DFT results

Formula & Symmetry & Functional & E$_{form}$ [eV/atom] \\
\hline
RbCuMn3S4 & Ima2 & PBE & -0.7 \\